Task: estimate the LDA result for neutral antisite Co on the Ir sublattice (Co_Ir) in Sc4IrCo2 [R-3m] (28-atom cell).
Answer: average DOS within approximately ±0.4 eV of the Fermi level 0.654 states/eV per atom

Task: estimate the PET-OMAD-S (machine-learned potential) result for the Mo2AsS2(010) surface [P21/m] (9.5 Å film).
Answer: specific surface energy 1.4 J/m²

Q: What does LDA give for a free-standing 2D crystal of SnZnSSe [R3m] (2 layers)?
A: The energy of cleavage is 0.4 J/m².

Q: What does MS1 give for the SrAuP(11-20) surface [P-6m2] (10.6 Å film) (remark: doubtful: it includes the strain energy of another functional's geometry)?
A: The specific surface energy is 0.8 J/m².

Task: estimate the LDA result for Y5Ga2Sn [Fmmm].
Answer: average DOS within approximately ±0.4 eV of the Fermi level 1.085 states/eV per atom

Task: estimate the PBEsol result for Na substituting for Nb (site 1 of 3) in BaNb7O9 [P4/mmm] (1 in 14).
Answer: substitution energy E_sub 1.2 eV

Q: What does SG4 give for a Sb atom occupying a Ti lattice site (Sb_Ti) in Ti4O5 [I4/m] (1 in 16)?
A: The average DOS within approximately ±0.4 eV of the Fermi level is 0.464 states/eV per atom.

Task: estimate the PBEsol result for Ba2SO5 [C2].
Answer: formation energy -1.7 eV per atom